DFT results

According to HSE06 on r²SCAN geometries, a Zn atom (neighbours O at 1.90, 1.97, 1.98 and 2.01 Å; nearest metal Ga at 3.07 Å; 4.41 Å from the defect) at an O vacancy (charge +1; the missing O was bonded to 2 Ga and 1 Zn; nearest metals Ga at 1.6 Å, Zn at 2.0 Å, Ga at 2.5 Å, Zn at 2.9 Å and Ga at 3.1 Å) in amorphous Ga-Zn oxide (Ga:Zn = 2:1) (remark: a learned potential made the glass; this form is never the stable one in HSE06) has a s-orbital spin population in the atom's PAW sphere of 0.003 electrons, a p contribution to the atom's net spin in its projector augmented-wave (PAW) sphere of 0.002 electrons and a d-projected spin population within the atomic PAW sphere of 0.000 electrons.

At the HSE06 on r²SCAN geometries level, an O atom (neighbours Ga at 1.85 Å (which has 4 O), Ga at 1.86 Å (3 O), Zn at 2.07 Å (5 O); 3.06 Å from the defect) at an O vacancy (charge +1; the missing O was bonded to 2 Ga and 1 Zn; nearest metals Ga at 1.1 Å, Ga at 2.1 Å, Zn at 2.4 Å, Zn at 3.1 Å and Zn at 3.6 Å) in amorphous InGaZnO_x (In/Ga/Zn molar ratio 1/3/6) (remark: a learned potential made the glass; this form is never the stable one in HSE06) shows a s-orbital spin population in the atom's PAW sphere of 0.005 electrons and a p contribution to the atom's net spin in its projector augmented-wave (PAW) sphere of 0.078 electrons.

At the HSE06 on r²SCAN geometries level, a Zn atom (neighbours O at 1.87, 1.91 and 2.07 Å; nearest metal Ga at 2.79 Å; 1.74 Å from the defect) at an O vacancy (charge +1; the missing O was bonded to 1 In, 1 Ga and 1 Zn; nearest metals Zn at 1.7 Å, Ga at 1.9 Å, In at 2.7 Å, Zn at 3.3 Å and Zn at 3.3 Å) in amorphous InGaZnO_x (In/Ga/Zn molar ratio 5/1/6) (remark: a learned potential made the glass; it may ionize in a larger cell; this form is never the stable one in HSE06) shows a s-orbital spin population in the atom's PAW sphere of 0.031 electrons, a p contribution to the atom's net spin in its projector augmented-wave (PAW) sphere of 0.044 electrons and a d-projected spin population within the atomic PAW sphere of 0.014 electrons.

At the HSE06 on r²SCAN geometries level, an In atom (neighbours O at 2.07, 2.12, 2.17, 2.19 and 2.20 Å; nearest metal In at 3.19 Å; 3.43 Å from the defect) at an O vacancy (charge +1; the missing O was bonded to 4 In; nearest metals In at 2.0 Å, In at 2.2 Å, In at 2.3 Å, In at 2.7 Å and In at 3.4 Å) in In2O3 in the amorphous state (remark: a learned potential made the glass; it may ionize in a larger cell; this form is never the stable one in HSE06) shows a s-orbital spin population in the atom's PAW sphere of 0.005 electrons, a p contribution to the atom's net spin in its projector augmented-wave (PAW) sphere of 0.000 electrons and a d-projected spin population within the atomic PAW sphere of 0.000 electrons.

According to DFT (r2SCAN), an In atom (neighbours O at 2.06, 2.09, 2.15, 2.15 and 2.30 Å; nearest metal In at 3.38 Å; 4.75 Å from the defect) at an O vacancy (charge +1; the missing O was bonded to 3 In; nearest metals In at 1.5 Å, In at 1.9 Å, In at 3.4 Å, Zn at 3.5 Å and In at 3.5 Å) in amorphous InZnO_x (In/Zn = 2/1) (remark: a learned potential made the glass; it may ionize in a larger cell; this form is never the stable one in HSE06) has a s-orbital spin population in the atom's PAW sphere of 0.005 electrons, a p contribution to the atom's net spin in its projector augmented-wave (PAW) sphere of 0.002 electrons and a d-projected spin population within the atomic PAW sphere of 0.001 electrons.

At the LAK on r²SCAN geometries level, an In atom (neighbours O at 2.12, 2.13, 2.19, 2.22 and 2.26 Å; nearest metal Ga at 2.98 Å; 2.14 Å from the defect) at an O vacancy (charge +1; the missing O was bonded to 3 In; nearest metals In at 2.1 Å, In at 2.1 Å, In at 2.1 Å, Ga at 3.5 Å and In at 3.8 Å) in amorphous InGaZnO_x (In/Ga/Zn molar ratio 3/1/1) (remark: a learned potential made the glass; this form is never the stable one in HSE06) shows a s-orbital spin population in the atom's PAW sphere of 0.025 electrons, a p contribution to the atom's net spin in its projector augmented-wave (PAW) sphere of 0.024 electrons and a d-projected spin population within the atomic PAW sphere of 0.006 electrons.

At the HSE06 on r²SCAN geometries level, an In atom (neighbours O at 2.09, 2.12, 2.15, 2.16 and 2.16 Å; nearest metal In at 3.17 Å; 5.38 Å from the defect) at an O vacancy (charge +1; the missing O was bonded to 1 In, 2 Ga and 1 Zn; nearest metals In at 1.8 Å, Ga at 2.1 Å, Zn at 2.1 Å, Ga at 2.2 Å and In at 3.8 Å) in amorphous InGaZnO_x (In/Ga/Zn molar ratio 3/1/2) (remark: a learned potential made the glass; it may ionize in a larger cell; this form is never the stable one in HSE06) shows a s-orbital spin population in the atom's PAW sphere of 0.004 electrons, a p contribution to the atom's net spin in its projector augmented-wave (PAW) sphere of 0.001 electrons and a d-projected spin population within the atomic PAW sphere of 0.000 electrons.

At the HSE06 on r²SCAN geometries level, a Zn atom (neighbours O at 1.86 and 1.92 Å; nearest metal Ga at 2.70 Å; 1.83 Å from the defect) with the most spin in its sphere at an O vacancy (charge +1; the missing O was bonded to 1 Ga and 2 Zn; nearest metals Zn at 1.8 Å, Ga at 1.8 Å, Zn at 2.3 Å, Zn at 2.6 Å and Zn at 3.2 Å) in InGaZnO4 in the amorphous state (remark: a learned potential made the glass; it may ionize in a larger cell; this form is never the stable one in HSE06) shows a s-orbital spin population in the atom's PAW sphere of 0.077 electrons, a p contribution to the atom's net spin in its projector augmented-wave (PAW) sphere of 0.058 electrons and a d-projected spin population within the atomic PAW sphere of 0.010 electrons.

According to LAK on r²SCAN geometries, an In atom (neighbours O at 2.11, 2.11, 2.13, 2.13 and 2.18 Å; nearest metal Zn at 3.00 Å; 3.53 Å from the defect) at interstitial H (charge 0; as H on metal; nearest metals Zn at 1.7 Å, Zn at 2.1 Å, Zn at 2.5 Å, Zn at 2.8 Å and Zn at 3.1 Å) in amorphous InZnO_x (In/Zn = 1/3) (remark: a learned potential made the glass; the structure isn't a minimum in HSE06; this form is never the stable one in HSE06) has a s-orbital spin population in the atom's PAW sphere of -0.001 electrons, a p contribution to the atom's net spin in its projector augmented-wave (PAW) sphere of -0.002 electrons and a d-projected spin population within the atomic PAW sphere of 0.001 electrons.

At the HSE06 on r²SCAN geometries level, a Ga atom (neighbours O at 1.77, 1.88, 1.90 and 1.92 Å; nearest metal Ga at 2.79 Å; 2.38 Å from the defect) at an O vacancy holding two H (charge +1; as two H on metals; the missing O was bonded to 2 Ga and 1 Zn; nearest metals Ga at 2.0 Å, Zn at 2.0 Å, Ga at 2.4 Å, Zn at 3.1 Å and Ga at 3.2 Å) in amorphous GaZnO_x (Ga/Zn = 1/1) (remark: a learned potential made the glass; the structure isn't a minimum in HSE06; this form is never the stable one in HSE06) shows a s-orbital spin population in the atom's PAW sphere of -0.001 electrons, a p contribution to the atom's net spin in its projector augmented-wave (PAW) sphere of 0.000 electrons and a d-projected spin population within the atomic PAW sphere of 0.002 electrons.

According to DFT (r2SCAN), a Ga atom (neighbours O at 1.81, 1.86, 1.88 and 1.89 Å; nearest metal Ga at 3.04 Å; 4.7 Å from the defect) at an O vacancy (charge +1; the missing O was bonded to 3 Ga; nearest metals Ga at 1.5 Å, Ga at 2.4 Å, Ga at 2.7 Å, Ga at 2.8 Å and Ga at 3.1 Å) in amorphous InGaO_x (In/Ga = 1/5) (remark: a learned potential made the glass; it may ionize in a larger cell; this form is never the stable one in HSE06) has a s-orbital spin population in the atom's PAW sphere of 0.011 electrons, a p contribution to the atom's net spin in its projector augmented-wave (PAW) sphere of 0.006 electrons and a d-projected spin population within the atomic PAW sphere of 0.000 electrons.

At the DFT (r2SCAN) level, a Ga atom (neighbours O at 1.87, 1.90, 1.91 and 1.94 Å; nearest metal Ga at 2.69 Å; 1.67 Å from the defect) at an O vacancy (charge +1; the missing O was bonded to 2 Ga; nearest metals Ga at 1.7 Å, Ga at 1.9 Å, Ga at 3.0 Å, Ga at 3.5 Å and Ga at 3.6 Å) in Ga2O3 in the amorphous state (remark: a learned potential made the glass; this form is never the stable one in HSE06) shows a s-orbital spin population in the atom's PAW sphere of 0.008 electrons, a p contribution to the atom's net spin in its projector augmented-wave (PAW) sphere of 0.018 electrons and a d-projected spin population within the atomic PAW sphere of 0.010 electrons.

At the LAK on r²SCAN geometries level, an O atom (neighbours Ga at 1.93 Å (which has 4 O), In at 2.07 Å (4 O), In at 2.27 Å (6 O), In at 2.51 Å (6 O); 3.47 Å from the defect) at an O vacancy (charge +1; the missing O was bonded to 3 In and 2 Zn; nearest metals In at 2.4 Å, Zn at 2.4 Å, In at 2.5 Å, Zn at 2.5 Å and In at 2.6 Å) in amorphous In-Ga-Zn oxide (In:Ga:Zn = 4:1:1) (remark: a learned potential made the glass; it may ionize in a larger cell; this form is never the stable one in HSE06) shows a s-orbital spin population in the atom's PAW sphere of 0.005 electrons and a p contribution to the atom's net spin in its projector augmented-wave (PAW) sphere of 0.053 electrons.

At the HSE06 on r²SCAN geometries level, an O atom (neighbours Ga at 1.86 Å (which has 4 O), Zn at 1.93 Å (4 O), In at 2.11 Å (4 O); 2.98 Å from the defect) at an O vacancy (charge +1; the missing O was bonded to 1 In and 2 Ga; nearest metals Ga at 1.8 Å, In at 1.9 Å, Ga at 2.8 Å, Ga at 3.2 Å and Ga at 3.6 Å) in amorphous InGaZnO_x (In/Ga/Zn molar ratio 2/3/1) (remark: a learned potential made the glass; this form is never the stable one in HSE06) shows a s-orbital spin population in the atom's PAW sphere of 0.006 electrons and a p contribution to the atom's net spin in its projector augmented-wave (PAW) sphere of 0.058 electrons.

According to DFT (r2SCAN), an In atom (neighbours O at 2.05, 2.07, 2.14, 2.15 and 2.40 Å; nearest metal In at 3.35 Å; 4.3 Å from the defect) at an O vacancy (charge +1; the missing O was bonded to 2 Ga and 1 Zn; nearest metals Ga at 1.7 Å, Ga at 1.8 Å, Zn at 2.0 Å, Ga at 2.7 Å and Zn at 3.4 Å) in amorphous InGaZnO_x (In/Ga/Zn molar ratio 1/3/2) (remark: a learned potential made the glass; this form is never the stable one in HSE06) has a s-orbital spin population in the atom's PAW sphere of 0.002 electrons, a p contribution to the atom's net spin in its projector augmented-wave (PAW) sphere of 0.001 electrons and a d-projected spin population within the atomic PAW sphere of 0.000 electrons.

According to HSE06 on r²SCAN geometries, a Zn atom (neighbours O at 1.96, 1.99, 2.13 and 2.22 Å; H at 1.86 Å; nearest metal Zn at 2.77 Å; 1.86 Å from the defect) at an O vacancy holding one H (charge 0; as H on metal; the missing O was bonded to 4 Zn; nearest metals Zn at 1.9 Å, Zn at 1.9 Å, Zn at 1.9 Å, Zn at 2.7 Å and Zn at 2.9 Å) in amorphous Ga-Zn oxide (Ga:Zn = 1:5) (remark: a learned potential made the glass; it may ionize in a larger cell; this form is never the stable one in HSE06) has a s-orbital spin population in the atom's PAW sphere of 0.008 electrons, a p contribution to the atom's net spin in its projector augmented-wave (PAW) sphere of 0.008 electrons and a d-projected spin population within the atomic PAW sphere of 0.003 electrons.

At the LAK on r²SCAN geometries level, an O atom (neighbours Ga at 1.86 Å (which has 4 O), Ga at 1.92 Å (4 O), Zn at 2.15 Å (4 O), In at 2.39 Å (5 O); 3.26 Å from the defect) at an O vacancy (charge +1; the missing O was bonded to 1 In, 1 Ga and 1 Zn; nearest metals Ga at 1.9 Å, Zn at 2.0 Å, In at 2.6 Å, In at 3.1 Å and Ga at 3.4 Å) in amorphous In-Ga-Zn oxide (In:Ga:Zn = 1:2:1) (remark: a learned potential made the glass; this form is never the stable one in HSE06) shows a s-orbital spin population in the atom's PAW sphere of 0.007 electrons and a p contribution to the atom's net spin in its projector augmented-wave (PAW) sphere of 0.048 electrons.

At the LAK on r²SCAN geometries level, an O atom (neighbours Ga at 1.88 Å (which has 2 O), Zn at 2.04 Å (4 O), Zn at 2.19 Å (5 O), In at 2.29 Å (6 O); 3.13 Å from the defect) at an O vacancy holding one H (charge 0; as H on metal; the missing O was bonded to 1 In, 1 Ga and 1 Zn; nearest metals Zn at 2.0 Å, Ga at 2.2 Å, In at 2.2 Å, Ga at 3.0 Å and Zn at 3.5 Å) in amorphous InGaZnO_x (In/Ga/Zn molar ratio 2/1/1) (remark: a learned potential made the glass; the structure isn't a minimum in HSE06; it may ionize in a larger cell; this form is never the stable one in HSE06) shows a s-orbital spin population in the atom's PAW sphere of 0.009 electrons and a p contribution to the atom's net spin in its projector augmented-wave (PAW) sphere of 0.098 electrons.

According to LAK on r²SCAN geometries, an H atom (neighbours Ga at 1.63 Å (which has 3 O), Zn at 1.90 Å (3 O); nearest O at 2.79 and 2.88 Å; H at 2.27 Å) at an O vacancy holding two H (charge +1; as two H on metals; the missing O was bonded to 1 Ga and 2 Zn; nearest metals Ga at 1.9 Å, Zn at 2.0 Å, Zn at 2.2 Å, Zn at 3.2 Å and Ga at 3.3 Å) in amorphous InGaZnO_x (In/Ga/Zn molar ratio 1/1/2) (remark: a learned potential made the glass; the structure isn't a minimum in HSE06; this form is never the stable one in HSE06) has a s-orbital spin population in the atom's PAW sphere of 0.019 electrons.

At the DFT (r2SCAN) level, a Ga atom (neighbours O at 1.80, 1.83, 1.88 and 1.90 Å; nearest metal Ga at 3.06 Å; 4.47 Å from the defect) at an O vacancy (charge +1; the missing O was bonded to 3 Ga; nearest metals Ga at 1.7 Å, Ga at 1.7 Å, Ga at 1.9 Å, Ga at 3.2 Å and Zn at 3.3 Å) in amorphous Ga-Zn oxide (Ga:Zn = 5:1) (remark: a learned potential made the glass; this form is never the stable one in HSE06) shows a s-orbital spin population in the atom's PAW sphere of 0.010 electrons, a p contribution to the atom's net spin in its projector augmented-wave (PAW) sphere of 0.010 electrons and a d-projected spin population within the atomic PAW sphere of 0.002 electrons.

According to LAK on r²SCAN geometries, an In atom (neighbours O at 2.09, 2.09, 2.09, 2.16 and 2.29 Å; nearest metal In at 3.22 Å; 3.16 Å from the defect) at an O vacancy holding one H (charge 0; as H on metal; the missing O was bonded to 1 In and 2 Zn; nearest metals Zn at 1.8 Å, Zn at 2.0 Å, In at 2.1 Å, In at 3.2 Å and Zn at 3.3 Å) in amorphous In-Zn oxide (In:Zn = 1:2) (remark: a learned potential made the glass; it may ionize in a larger cell; this form is never the stable one in HSE06) has a s-orbital spin population in the atom's PAW sphere of 0.004 electrons, a p contribution to the atom's net spin in its projector augmented-wave (PAW) sphere of 0.002 electrons and a d-projected spin population within the atomic PAW sphere of 0.001 electrons.

According to DFT (r2SCAN), an O atom (neighbours Ga at 1.84 Å (which has 4 O), Zn at 1.96 Å (4 O), Zn at 2.01 Å (4 O); H at 2.17 Å; 2.17 Å from the defect) at interstitial H (charge 0; as H on metal; nearest metals Zn at 1.8 Å, Zn at 2.3 Å, Zn at 2.4 Å, Ga at 2.7 Å and Ga at 2.8 Å) in amorphous Ga-Zn oxide (Ga:Zn = 1:2) (remark: a learned potential made the glass; the structure isn't a minimum in HSE06; this form is never the stable one in HSE06) has a s-orbital spin population in the atom's PAW sphere of 0.008 electrons and a p contribution to the atom's net spin in its projector augmented-wave (PAW) sphere of 0.170 electrons.

According to LAK on r²SCAN geometries, an In atom (neighbours O at 2.02, 2.08, 2.09, 2.11 and 2.20 Å; nearest metal In at 3.08 Å; 5.28 Å from the defect) at an O vacancy (charge +1; the missing O was bonded to 2 In and 2 Ga; nearest metals Ga at 1.8 Å, In at 2.5 Å, Ga at 2.6 Å, In at 2.8 Å and Ga at 3.4 Å) in amorphous In-Ga oxide (In:Ga = 2:1) (remark: a learned potential made the glass; it may ionize in a larger cell; this form is never the stable one in HSE06) has a s-orbital spin population in the atom's PAW sphere of 0.004 electrons, a p contribution to the atom's net spin in its projector augmented-wave (PAW) sphere of 0.004 electrons and a d-projected spin population within the atomic PAW sphere of 0.001 electrons.

At the LAK on r²SCAN geometries level, an In atom (neighbours O at 2.07, 2.10, 2.13, 2.17, 2.19 and 2.37 Å; nearest metal Ga at 3.09 Å; 5.01 Å from the defect) at an O vacancy (charge +1; the missing O was bonded to 3 In and 1 Ga; nearest metals In at 2.1 Å, In at 2.1 Å, Ga at 2.4 Å, In at 2.6 Å and In at 3.6 Å) in amorphous InGaO_x (In/Ga = 3/1) (remark: a learned potential made the glass; it may ionize in a larger cell; this form is never the stable one in HSE06) shows a s-orbital spin population in the atom's PAW sphere of 0.004 electrons, a p contribution to the atom's net spin in its projector augmented-wave (PAW) sphere of 0.003 electrons and a d-projected spin population within the atomic PAW sphere of 0.001 electrons.